Computed values

At the HSE level, a neutral Ir<sub>Co</sub> center (site 2 of 2) in IrCo<sub>6</sub>Ni (space group P-6m2) (24-atom host supercell, chemical potentials taken from the elemental phases) (remark: doubtful: it includes the strain energy of another functional's geometry) shows a ΔE<sub>f</sub> of -0.34 eV. According to r²SCAN+D3(BJ), a neutral Ca<sub>Sr</sub> center (14-fold site) in Sr<sub>4</sub>CaAl<sub>9</sub> (space group R-3m) (28-atom host supercell, chemical potentials taken from the elemental phases) has a ΔE<sub>f</sub> of -0.05 eV.